Calculations on TiVSiGe (Pmm2) with r2SCAN yield a lattice parameter a of 2.899 Å, a b lattice parameter of 8.148 Å and a lattice constant c of 4.911 Å.

With r2SCAN, we obtain for Co substituting for Os in Os (P63/mmc) (1 in 36) an energy of substitution of 0.68 eV.

Calculations on FeCoB2 (Pmn21) with WC yield a magnetization M of 0.29 μ_B/atom.

With r2SCAN, we obtain for the (001) surface plane of rock-salt HfN (13.5 Å film) a N(E) within ~0.2 eV of EF of 0.269 states/eV per atom.

Calculations on InGaNAs (P3m1) with PBE (remark: doubtful: it includes the strain energy of another functional's geometry) yield a formation energy of -0.03 eV/atom.

Calculations on the (010) surface plane of Na2Ag3Cl5 (C2/m) (5.9 Å film) with HSEsol yield an ionization energy of 6.29 eV.

Calculations on the (010) surface plane of Be3ZnO4 (Amm2) (6.8 Å film) with PBE yield an EA of 3.88 eV.

With PBE, we obtain for the (11-20) surface plane of MgPb3 (P-6m2) (7.0 Å film) an avg. NN distance rNN of 3.165 Å, a z_max − z_min of the slab's atomic positions of 4.770 Å and a smallest interatomic separation of 3.110 Å.